Task: estimate the rev-vdW-DF2 result for the band of the bend of SiH bonded to three Si (the higher in wavenumber of 2 such; one mode per cell) at the reacting site before the step SiH3CH3(g) → SiH2CH3* + H* (at two bonded surface atoms (bare Si and bare Si)) on Si(110) surface with all other sites capped by H (1.3 nm² cell).
Answer: harmonic wavenumber 626 cm-1

Task: estimate the r2SCAN+rVV10 result for the band of the torsion of OH bonded to Si (2 modes per cell) at the reacting site after the step O-H* + Hf(OMe)4 → O-Hf(OMe)3* + MeOH on OH-terminated α-cristobalite SiO₂(101) with 4.9 single Si-OH groups per nm² (1.6 nm² cell) (remark: such values missed their lab check in r2SCAN+rVV10; the product may have lower forms).
Answer: harmonic wavenumber (intensity-weighted mean) 787 cm-1 and harmonic wavenumber with D in place of H 562 cm-1